{"formula": "gaseous Ga(NEtMe)3", "case": "name: tris(ethylmethylamido)gallium", "xc": "ωB97X-D3(BJ)", "length of the shortest bond between central Ga and ligand N [angstrom]": 1.825, "max. central atom-ligand distance d(Ga-N) [angstrom]": 1.837, "θ_min(N–Ga–N) [degrees]": 117, "largest angle subtended at Ga by two N atoms [degrees]": 123}